Simulation summary

[DFT (PBEsol)] TaPt5 (C2/m): N(E) within ~0.2 eV of EF = 0.655 states/eV per atom
[hybrid DFT (HSE06)] InGaZnO4 (R3m), Mn substituting for In, 1 in 7: calculated energy gap between occupied and unoccupied states = 2.391 eV, net μ_spin per cell = 4 μ_B, highest spin moment of any atom = 3.616 μ_B
[hybrid DFT (HSE06)] SrPd2InSn, (100) thin film, ≈9-Å-thick layer with the outermost Sn substituted by Si, indices in the ordered crystal's lattice basis: calculated band-gap energy = 0.00 eV
[PET-MAD-S 1.6 (machine-learned potential)] Mg2Ag3Cd3 (P-6m2), neutral Ag antisite on the Mg site (site 2 of 2), vs. pure elements, 24 atoms/cell: ΔEf = 0.37 eV
[DFT (PBEsol)] YPd3Ga4 (P4/mmm): N(E) within ~0.4 eV of EF = 0.470 states/eV per atom
[DFT (PBEsol)] GdO2 (C2/m): cell parameter a = 6.545 Å, b = 3.877 Å, c-axis lattice parameter = 6.277 Å, calculated density = 7.964 g/cm³, mean NN distance = 2.002 Å, conventional unit-cell parameter β = 97.70 deg
[DFT (r2SCAN)] ordered Mg0.625Zn0.375O (Pm), neutral O vacancy defect (site 3 of 8), supercell of 32 atoms: calculated largest gap near EF = 2.207 eV, calculated energy gap between occupied and unoccupied states = 2.207 eV
[DFT (r2SCAN)] V2MoGe2 (P4/mbm): single-crystal elastic constant C33 = 259.3 GPa, single-crystal elastic constant C44 = 116.1 GPa, Poisson's ratio (Voigt–Reuss–Hill average) = 0.288, polycrystalline longitudinal sound velocity = 6.338 km s⁻¹, S-wave velocity of the polycrystalline material = 3.460 km s⁻¹, Debye temperature from elastic constants = 472.7 K
[hybrid DFT (HSE06)] Ga2AlSb3(10-10) surface (P63mc), thickness t = 3.7 Å: mean NN distance = 2.622 Å, extent of the slab's atomic coordinates along the surface normal = 2.029 Å, minimum nearest-neighbour distance = 2.618 Å
[hybrid DFT (HSE06)] W2B (I4/mcm), Ga incorporated on the W sublattice, 1/16 substitution: substitutional energy = 1.39 eV
[DFT (LDA)] W2MoS5Te (P3m1), P incorporated on the S sublattice (site 2 of 5), 1/20 substitution (remark: doubtful: it includes the strain energy of another functional's geometry): substitutional energy = 1.61 eV
[DFT (r2SCAN)] RuOsTe4 (P2/m), neutral Ru vacancy defect, supercell of 24 atoms: mean radial displacement of the defect's first coordination shell (positive outward) = 0.019 Å, maximum atomic displacement in the host lattice = 0.059 Å
[DFT (r2SCAN)] HfWN (P3m1): N(E) within ~0.4 eV of EF = 0.357 states/eV per atom
[hybrid DFT (HSE06)] Y3Pt2AuZn3, (10-10) thin film, roughly 13 Å in thickness, outermost Y sites occupied by La: calculated band-gap energy = 0.00 eV
[r2SCAN+SOC] TiTa5Al2C4 (P-3m1): N(E) within ~0.4 eV of EF = 0.231 states/eV per atom
[r2SCAN-L] CsZnAgS2 (Cmme): ΔEf = -0.91 eV/atom
[DD-r2SCANH] BiSb3Se4Cl4 (Cm): calculated band-gap energy = 1.69 eV
[DFT (PBEsol)] UFe4Al8 (C2/m), neutral H interstitial defect, supercell of 26 atoms: maximum atomic displacement in the host lattice = 0.083 Å
[DFT (LDA)] MoIr2Co (Cmcm), Rh incorporated on the Co sublattice, 1/8 substitution (remark: doubtful: it includes the strain energy of another functional's geometry): substitutional energy = -0.08 eV
[HISS] Fe2CoPtNi2 (P4mm): total magnetic moment per atom = 1.71 μ_B/atom
[SCAN] Ba4AlInSn2As2 (Pm) (remark: doubtful: the gap is so narrow that the bands may be crossed or inverted): calculated band-gap energy = 0.07 eV
[hybrid DFT (HSE06)] ZnTe (F-43m): calculated largest gap near EF = 2.160 eV, calculated energy gap between occupied and unoccupied states = 2.160 eV; vs observed: band gap = 2.25 eV (zinc blende)
[DFT (r2SCAN)] Zr6CN2 (P-31m), (10-10) surface, 14.7 Å film: mean NN distance = 2.218 Å, extent of the slab's atomic coordinates along the surface normal = 13.11 Å, minimum nearest-neighbour distance = 2.086 Å
[DFT (LDA)] HfSnTe4 (P3m1), Al incorporated on the Sn sublattice, 1/4 substitution: substitutional energy = -0.85 eV